Computed values

MACE-MPA-0 (machine-learned potential) predicts that the (11-20) surface of Pb5SeTe4 (space group R-3m) (6.8 Å film) has a specific surface energy of 0.37 J m-2. PBEsol gives the (010) surface of In3Ga2P3As2 (space group Imm2) (4.1 Å film) an avg. NN distance r_NN of 2.419 Å, a vertical distance between the film's topmost and bottommost nuclei of 5.492 Å and a min. internuclear distance of 2.289 Å. PBE gives a P_{C} center (site 5 of 5) in carborundum (space group P3m1, no. 156) (1 in every 20 substituted) (remark: doubtful) a net magnetic moment of the simulation cell (spin only) of 0.243 μ_B and a max. atomic spin moment m_s of 0.004 μ_B. PBE predicts that the (010) surface of HfTaSi (space group Amm2) (5.3 Å film) has a calculated band gap of 0.00 eV. r2SCAN predicts that a sheet of MgGe3O4 has a maximum zone-centre vibrational frequency of the computational cell of 666.2 cm^-1. r2SCAN gives the (11-20) surface of MnZnS2 (space group P3m1, no. 156) (3.8 Å slab) (remark: not the ground state) an EA of 3.76 eV. PET-MAD-S 1.6 (machine-learned potential) predicts that PbGe2C (space group P-6m2) has a V/N of 20.9 A^3/atom. PBE predicts that Al2NP (space group R3m, no. 160) has a unit cell dimension a of 3.483 Å and a unit-cell edge length c of 17.48 Å. HSE06@PBE predicts that the (11-20) surface of Ge2Si (space group P3m1) (7.9 Å film, hydrogen-capped) has an ionization potential of 4.91 eV. r2SCAN gives ordered Sn0.125Si0.875 (space group Pmm2, no. 25) a calculated largest E_g near the Fermi energy of 0.486 eV and a calculated energy of the lowest unoccupied state relative to the highest occupied state of 0.486 eV. HSE06@PBE gives an isolated sheet of Bi2SSe2 (space group R-3m, no. 166) (1-layer slab) a calculated band gap of 1.52 eV. PBE predicts that the (110) surface of ordered CuIn0.5Al1.5 (space group Fmm2, no. 42) (6.5 Å slab) has an electron work function of 4.19 eV.